{"formula": "GaMe3 adsorbed on β-Si3N4(0001) with 6.0 Cl and 6.0 NH per nm²", "case": "coverage 0.67 per nm², reacted: split into GaC2H6Cl (with Cl from the surface, unbound) and CH3 (on Si), 1 Ga-C bond opened", "xc": "ωB97M-V//r²SCAN+rVV10", "remark": "not checked against measurements; other products may be lower", "reactive adsorption energy from the gas (negative if exothermic) [eV]": -1.03}
{"formula": "adsorbate-free Mo(110)", "case": "C atom (bonded to 3 H and C; one of 3 alike) of intact adsorbed tBuOH, coverage 0.89 per nm²", "xc": "RPBE ΔSCF on r²SCAN+rVV10 geometries", "remark": "not checked against measurements", "core-level C 1s binding-energy shift (relative to C bonded to 3 H and C in gaseous tBuOH, after adding the adsorbate-free surface's work function) [eV]": -1.07}
{"formula": "reaction PtCl2(CO)2* → PtCl2(CO)* + CO* on Si-terminated PtSi(011) (axes b < a < c) precovered with 15.8 Si per nm²", "case": "1.58 nm² cell", "xc": "r²SCAN+rVV10//rev-vdW-DF2", "remark": "the same calculation in rev-vdW-DF2 missed its lab check on clean surfaces' barriers; the search may have missed a lower arrangement of the layer; only an estimate, as no saddle converged", "energy of the transition state relative to the gas-phase reactant [eV]": -0.99}
{"formula": "hydroxylated m-HfO2(-111) (2.3 terminal OH nm⁻², 2.3 bridging OH nm⁻²)", "case": "reaction O-H* + O-SiH3* → (O)2SiH2* + H2 (later ligand exchange; following O-H* + SiH3(NiPr2) → O-SiH3* + HNiPr2; the grafted Si is bonded to two O of the surface), 1.31 nm² cell", "xc": "HSE06-D3(BJ)//r²SCAN+rVV10", "calculated gap of the thin slab with its surface states (before the step) [eV]": 5.31, "highest occupied level of the slab (before the step, relative to vacuum) [eV]": -7.33, "lowest unoccupied level of the slab (before the step, relative to vacuum) [eV]": -2.02, "calculated gap of the thin slab with its surface states (after the step, with any gaseous product gone) [eV]": 5.78, "highest occupied level of the slab (after the step, with any gaseous product gone, relative to vacuum) [eV]": -7.75, "lowest unoccupied level of the slab (after the step, with any gaseous product gone, relative to vacuum) [eV]": -1.98}
{"formula": "RuCl4 + H2O2 → Ru(OOH)Cl3 + HCl (gas-phase protonolysis)", "xc": "transition-state theory with Eckart tunneling on ωB97M-V//ωB97X-D3(BJ)", "remark": "this method missed its lab check on rates; a ground state's spin is unsure; spin-contaminated; part of the path wasn't followed, so the barrier may be higher", "log10 of the rate constant in cm³ molecule⁻¹ s⁻¹ (100 °C, high-pressure limit)": -17.5, "log10 of the rate constant in cm³ molecule⁻¹ s⁻¹ (200 °C, high-pressure limit)": -16.8, "log10 of the rate constant in cm³ molecule⁻¹ s⁻¹ (300 °C, high-pressure limit)": -16.3, "log10 of the rate constant in cm³ molecule⁻¹ s⁻¹ (400 °C, high-pressure limit)": -15.9}
{"formula": "InGaZnO₄ (IGZO)", "sg": "P2/m, monoclinic", "case": "Tc dopant on a Ga site, Ga and Zn ordered in rows, charge 0, spin 2, about Cs symmetry, nucleus: O with 1 Ga at 1.84 Å, 1 Zn at 1.99 Å and 1 Tc at 2.03 Å, 2.03 Å from the atom with the most spin, mean of 2 alike", "xc": "HSE06", "principal ¹⁷O hyperfine value (smallest in size) [MHz]": -6.99, "principal ¹⁷O hyperfine value (middle in size) [MHz]": -9.99, "principal ¹⁷O hyperfine value (largest in size) [MHz]": -10.7, "core-polarization part of the isotropic ¹⁷O hyperfine coupling [MHz]": 3.17}
{"formula": "CH2C(O)CCHC adsorbed on Ir(100)", "xc": "r²SCAN+rVV10//rev-vdW-DF2", "remark": "the same calculation in rev-vdW-DF2 missed its lab check", "formation energy (against CH4(g), H2O(g) and H2(g)) [eV]": 5.17}
{"formula": "SiH3N(CH3)2* → N(CH3)2* + SiH3* on Si-terminated Mo3Si(110) with 3.7 PF3 nm⁻² preadsorbed", "case": "1.35 nm² cell", "xc": "harmonic transition-state theory on rev-vdW-DF2", "remark": "this method missed its lab check on clean surfaces' barriers; may be too fast, as any rise to the separated fragments isn't counted", "log10 of the reaction probability per collision from the gas (300 °C, if the layer doesn't block it)": -5.7}